Computed values

With HSE06 hybrid DFT, we obtain for the barium actinium niobium oxide Ba2AcNbO6 (P2_1/c) a computed band gap of 4.64 eV.

Calculations on the magnesium scandium telluride MgScTe2 (R3m) with r2SCAN meta-GGA yield a computed band gap of 0.00 eV.

Calculations on the silver lutetium gold chloride AgLuAu2Cl6 (P-1) with r2SCAN meta-GGA yield a volume of 26.0 Å³/atom.

With r2SCAN meta-GGA, we obtain for the thallium palladium selenide TlPd3Se5 (P31m) a density of 7.84 g/cm³, an energy above competing phases of 82 meV/atom, a cohesive energy of 3.33 eV/atom and a states at Fermi level of 0.46 per eV per atom.

With r2SCAN+U, we obtain for the cesium bismuth iron oxide CsBiFe2O5 (Pmc2_1) a net magnetic moment of 0.00 μB/atom.

Calculations on the gadolinium tungsten boride GdWB4 (Cmmm) with DFT (PBE) yield a volume of 10.8 Å³/atom.

With r2SCAN+rVV10, we obtain for K2Mg(CO3)2 (P-3m1) a volume of 12.8 Å³/atom.

Calculations on CaSiH6 (R-3) with DFT (PBE) yield a formation energy of -0.17 eV/atom.